[HSE06] CaMgLa4Zn6 (I4/mmm, no. 139): compression modulus = 42 GPa
[r²SCAN] BaCa3Se4 (P4/mmm), (110) surface, 12.2 Å film: computed electronic band gap = 2.42 eV
[HLE16] ordered In0.4Ga0.6As0.6Sb0.4 (Imm2, no. 44), (100) facet, thickness t = 6.3 Å: computed electronic band gap = 1.19 eV
[LDA] TiSnPtSe6 (P312, no. 149), 2D sheet, thickness 1 layer: computed electronic band gap = 0.18 eV
[HSE06] KCuTe (P-6m2): unit-cell edge length a = 4.470 Å, lattice constant c = 5.114 Å, ρ = 4.320 g/cm³, ⟨dNN⟩ = 2.932 Å, minimum distance between any two atoms = 2.581 Å
[r²SCAN] Zr4NiBi2 (I4/mcm, no. 140), (101) facet, thickness t = 4.6 Å: work function = 3.83 eV
[HSE06] Mo2CuAl9 (P312): electronic density of states near the Fermi level (within about 0.4 eV) = 0.395 states/eV per atom
[r²SCAN] Pb2CdS2Se (I4/mmm, no. 139): ΔEf = -0.67 eV atom⁻¹
[optPBE-vdW] RuPd3Ge4 (Pm, no. 6): computed electronic band gap = 0.00 eV
[TM] CaAgCu4 (I-4m2): electronic density of states near the Fermi level (within about 0.4 eV) = 0.429 states/eV per atom
[PBEsol] Ti3Co (Imm2, no. 44), (100) facet, thickness t = 8.6 Å: electronic density of states near the Fermi level (within about 0.2 eV) = 1.449 states/eV per atom
[HISS] SrRhAs (P213), (001) surface, 9.7 Å film: work function = 3.56 eV
[r²SCAN] CuInSn (P42/mmc), (101) surface, 14.6 Å film (remark: doubtful): electronic density of states near the Fermi level (within about 0.2 eV) = 0.353 states/eV per atom
[PBEsol] hafnium germanate (Cmmm, no. 65), (010) facet, thickness t = 13.3 Å: specific surface energy = 1.19 J/m²
[PBEsol+DMFT] Zr3Ti3CoSe2 (P-62m), Cl substituting for Se, 25% Cl: largest persistent d-electron local moment in the paramagnet = 0.162 μB, largest instantaneous d-electron local moment = 1.633 μB
[MS-B86bl] CdSnSCl2 (Cmcm) (remark: doubtful: it includes the strain energy of another functional's geometry): ΔEf = -0.71 eV atom⁻¹